Calculations on the (110) surface of Ta2Co2AlSb in I-42d (8.2 Å film) with HSEsol+SOC (remark: doubtful: it includes the strain energy of another functional's geometry) yield a surface energy of 2.74 J/m². With HISS, we obtain for the (010) surface of CdZn2O3 in Cc (10.1 Å film) (remark: doubtful: it includes the strain energy of another functional's geometry) a surface energy of 0.99 J/m². With HISS, we obtain for the (10-11) surface of Cu<sub>3</sub>Si<sub>2</sub> in R-3m (6.9 Å film) (remark: doubtful: it includes the strain energy of another functional's geometry) a surface energy of 1.19 J/m². Calculations on the (010) surface of TaIr<sub>5</sub> in Cmmm (11.6 Å film) with LDA yield a surface energy of 3.58 J/m². Calculations on the (10-10) surface of Mg<sub>2</sub>RhAl<sub>3</sub> in P6<sub>3</sub>/mmc (13.6 Å film) with r2SCAN+SOC yield a surface energy of 0.98 J/m². With r2SCAN+SOC, we obtain for the (110) surface of CuBiSF<sub>2</sub> in Cmcm (7.3 Å film) (remark: doubtful: it includes the strain energy of another functional's geometry) a surface energy of 0.24 J/m². Calculations on the (110) surface of Ca<sub>5</sub>Au<sub>4</sub>Ge in P4/mmm (10.0 Å film) with r²SCAN yield a surface energy of 0.70 J/m². With MACE-MPA-0 (machine-learned potential), we obtain for the (001) surface of Zr<sub>2</sub>Zn<sub>3</sub> in Cmcm (8.4 Å film) a surface energy of 1.53 J/m². With r²SCAN, we obtain for the (110) surface of ZnMoO4 in P2/c (10.8 Å film) a surface energy of 0.67 J/m². With r²SCAN, we obtain for the (110) surface of RhPt<sub>2</sub>Zn<sub>3</sub> in P4/mmm (10.7 Å film) a surface energy of 1.62 J/m². Calculations on the (110) surface of In<sub>5</sub>AlAs<sub>3</sub>Sb<sub>3</sub> in Amm2 (8.2 Å film) with r²SCAN (remark: doubtful: it includes the strain energy of another functional's geometry) yield a surface energy of 0.33 J/m². With MACE-MPA-0 (machine-learned potential), we obtain for the (010) surface of HfPtSi2 in Pmn21 (11.4 Å film) a surface energy of 1.70 J/m².